{"formula": "tetragonal MoSi2", "sg": "I4/mmm", "case": "suspended (001)-oriented film, 1.17 nm in thickness,, 9 atomic planes, both surfaces ending in Si 1.29 Å above the adjacent Mo plane as cut, ordered H overlayer adsorbed on the upper surface at a coverage of 9.7 atoms nm⁻²", "xc": "r2SCAN", "density of states at the Fermi energy per conductor atom [states/(eV atom)]": 0.356}
{"formula": "hexagonal VSi2", "sg": "P6_222", "case": "random vacancies on the V sublattice, 37% of V sites, equivalent to 12.2 per 100 total lattice sites", "xc": "r2SCAN on PBEsol geometries", "Fermi-level DOS per atom [states/(eV atom)]": 0.41}
{"formula": "orthorhombic Cu3Al", "sg": "Pmmn", "case": "suspended (100)-oriented film, 0.21 nm in thickness,, a < b, 1 atomic layer thick", "xc": "r2SCAN", "Fermi-level DOS per atom [states/(eV atom)]": 0.441}
{"formula": "Ir", "sg": "Fm-3m", "case": "free-standing 1.09 nm thick (110) film, 8 atomic layers, with 9.5 H atoms/nm² adsorbed in an ordered layer on the top face", "xc": "r2SCAN", "density of states at the Fermi energy per conductor atom [states/(eV atom)]": 1.24}
{"formula": "orthorhombic TiSi2", "sg": "Fddd", "case": "random distribution of Ti on the Si sublattice, 4% of Si sites, equivalent to 2.9 per 100 total lattice sites", "xc": "LDA on PBEsol geometries", "Fermi-level DOS per atom [states/(eV atom)]": 0.46}
{"formula": "amorphous-phase YSi", "case": "melt-and-quench method", "xc": "PBEsol", "remark": "a learned potential made the glass", "DOS(EF) [states/(eV atom)]": 0.61, "energy above the Cmcm crystal [eV/atom]": 0.283}
{"formula": "orthorhombic IrSi", "sg": "Pnma", "case": "random distribution of Si on the Ir sublattice, 12% of Ir sites, equivalent to 6.0 per 100 total lattice sites", "xc": "r2SCAN on PBEsol geometries", "remark": "a cell changed shape, which a film might not allow", "Fermi-level DOS per atom [states/(eV atom)]": 0.20}
{"formula": "cubic Pt", "sg": "Fm-3m", "case": "freestanding NW (wire axis ∥ [110], D = 0.74 nm), 8 atoms per unit cell", "xc": "RPBE on rescaled PBEsol geometries", "remark": "functionals differ widely on its moments", "Fermi-level DOS per atom [states/(eV atom)]": 1.77}
{"formula": "tetragonal Al3Ti", "sg": "I4/mmm", "case": "suspended (101)-oriented film, 0.44 nm in thickness,, D022 structure, 5 atomic layers, both faces Al-terminated and cut 0.87 Å above the next Al layer", "xc": "RPBE on rescaled r2SCAN geometries", "remark": "functionals differ widely on its moments", "Fermi-level DOS per atom [states/(eV atom)]": 0.547}
{"formula": "hexagonal Ti", "sg": "P6_3/mmc", "case": "random distribution of interstitial carbon, 6.2 defects per 100 lattice sites", "xc": "r2SCAN on PBEsol geometries", "Fermi-level DOS per atom [states/(eV atom)]": 0.71}
{"formula": "tetragonal WSi2", "sg": "I4/mmm", "case": "suspended (110)-oriented film, 1.82 nm in thickness,, 8-atomic-layer-thick film", "xc": "PBEsol on rescaled r2SCAN geometries", "Fermi-level DOS per atom [states/(eV atom)]": 0.437}
{"formula": "RuAl", "sg": "Pm-3m", "case": "free-standing 0.95 nm diameter [100] nanowire, 16 atoms per repeat, as Al8Ru8", "xc": "RPBE on rescaled r2SCAN geometries", "remark": "functionals differ widely on its moments", "Fermi-level DOS per atom [states/(eV atom)]": 1.17}
{"formula": "cubic Cu", "sg": "Fm-3m", "case": "suspended (100)-oriented film, 1.07 nm in thickness,, 6-atomic-layer-thick film", "xc": "PBEsol on rescaled r2SCAN geometries", "Fermi-level DOS per atom [states/(eV atom)]": 0.310}
{"formula": "cubic IrAl", "sg": "Pm-3m", "case": "freestanding NW (wire axis ∥ [110], D = 0.57 nm), 8 atoms per unit cell, composition Al4Ir4", "xc": "r2SCAN", "smeared DOS at EF (Fermi level inside the gap) [states/(eV atom)]": 0.0318}
{"formula": "cubic CoSi", "sg": "P2_13", "case": "suspended (100)-oriented film, 1.31 nm in thickness,, 24-atomic-layer slab, Co/Si termination on both sides, each cut 0.87 Å above the adjacent Co/Si layer", "xc": "r2SCAN", "remark": "magnetic here, unlike the bulk, perhaps spuriously; functionals differ widely on its moments", "Fermi-level DOS per atom [states/(eV atom)]": 0.342}
{"formula": "hexagonal TaN", "sg": "P-6m2", "case": "suspended (0001)-oriented film, 0.72 nm in thickness,, 5-atomic-layer slab with two Ta-terminated surfaces", "xc": "PBEsol on rescaled r2SCAN geometries", "remark": "functionals differ widely on its moments", "Fermi-level DOS per atom [states/(eV atom)]": 0.542}
{"formula": "Co", "sg": "P63/mmc", "case": "randomly placed P atoms on Co sites, 6.2 per 100 lattice sites, begun with parallel moments", "xc": "LDA on PBEsol geometries", "Fermi-level DOS per atom [states/(eV atom)]": 0.93}
{"formula": "cubic CoSi2", "sg": "Fm-3m", "case": "suspended (100)-oriented film, 1.24 nm in thickness,, 9 atomic planes, Si termination on each side, ordered H adsorption on the top surface at 7.1 atoms nm⁻²", "xc": "PBEsol on rescaled r2SCAN geometries", "density of states at the Fermi energy per conductor atom [states/(eV atom)]": 0.382}
{"formula": "hexagonal MoP", "sg": "P-6m2", "case": "suspended (0001)-oriented film, 1.11 nm in thickness,, 7 atomic planes, Mo termination on each side, ordered H adsorption on the top surface at 5.5 atoms nm⁻²", "xc": "PBEsol on rescaled r2SCAN geometries", "density of states at the Fermi energy per conductor atom [states/(eV atom)]": 0.934}
{"formula": "cubic HfN", "sg": "Fm-3m", "case": "random distribution of O on the N sublattice, 24% of N sites, equivalent to 12.0 per 100 total lattice sites", "xc": "PBEsol", "Fermi-level DOS per atom [states/(eV atom)]": 0.30}
{"formula": "Al3Sc", "sg": "Pm-3m", "case": "free-standing 1.02 nm thick (100) film, 5 atomic layers, both faces Al-terminated, with 6 O atoms/nm² adsorbed in an ordered layer on the top face", "xc": "r2SCAN", "density of states at the Fermi energy per conductor atom [states/(eV atom)]": 0.271}
{"formula": "amorphous-phase W5Si3", "case": "melt-and-quench method", "xc": "PBEsol", "remark": "a learned potential made the glass", "DOS(EF) [states/(eV atom)]": 0.55, "energy above the I4/mcm crystal [eV/atom]": 0.293}
{"formula": "amorphous-phase Ti36W54N10", "case": "melt-and-quench method", "xc": "LDA on PBEsol geometries", "remark": "its elements have begun to separate, so it may depend on the cell's size; a learned potential made the glass", "DOS(EF) [states/(eV atom)]": 0.86}
{"formula": "amorphous-phase W45N30O25", "case": "melt-and-quench method", "xc": "r2SCAN on PBEsol geometries", "remark": "not fully relaxed; a learned potential made the glass", "DOS(EF) [states/(eV atom)]": 0.33}
{"formula": "Al3Zr", "sg": "I4/mmm", "case": "antisite disorder, D023 structure, long-range order parameter 0.90, where 1 is ordered and 0 random", "xc": "r2SCAN on PBEsol geometries", "Fermi-level DOS per atom [states/(eV atom)]": 0.31, "E − E_perfect per atom [eV/atom]": 0.073}
{"formula": "cubic NiSi2", "sg": "Fm-3m", "case": "random distribution of interstitial hydrogen, 5.8 defects per 100 lattice sites", "xc": "r2SCAN on PBEsol geometries", "Fermi-level DOS per atom [states/(eV atom)]": 0.24}
{"formula": "cubic CoAl", "sg": "Pm-3m", "case": "suspended (100)-oriented film, 0.71 nm in thickness,, 5-atomic-layer slab with two Al-terminated surfaces", "xc": "r2SCAN on rescaled PBEsol geometries", "Fermi-level DOS per atom [states/(eV atom)]": 0.314}
{"formula": "Al3V", "sg": "I4/mmm", "case": "randomly placed Al atoms on V sites, D022 structure, 6.2 per 100 lattice sites, or 25% of the V sites", "xc": "PBEsol", "Fermi-level DOS per atom [states/(eV atom)]": 0.37}
{"formula": "Al3Ta", "sg": "I4/mmm", "case": "antisite disorder, D022 structure, long-range order parameter 0.75, where 1 is ordered and 0 random", "xc": "r2SCAN on PBEsol geometries", "Fermi-level DOS per atom [states/(eV atom)]": 0.33, "E − E_perfect per atom [eV/atom]": 0.139}
{"formula": "cubic TiC", "sg": "Fm-3m", "case": "random distribution of H on the C sublattice, 12% of C sites, equivalent to 5.8 per 100 total lattice sites", "xc": "LDA on PBEsol geometries", "Fermi-level DOS per atom [states/(eV atom)]": 0.25}
{"formula": "cubic Mo", "sg": "Im-3m", "case": "suspended (110)-oriented film, 2.9 nm in thickness,, 13 atomic planes, ordered array of 7.1 H adatoms per nm² on the upper surface", "xc": "r2SCAN", "density of states at the Fermi energy per conductor atom [states/(eV atom)]": 0.647}
{"formula": "orthorhombic Rh2Si", "sg": "Pnma", "case": "atomic site-swapping disorder, long-range order parameter S = 0.74, with 1 fully ordered and 0 fully disordered", "xc": "PBEsol", "remark": "the perfect host distorts too", "Fermi-level DOS per atom [states/(eV atom)]": 0.76, "E − E_perfect per atom [eV/atom]": 0.189}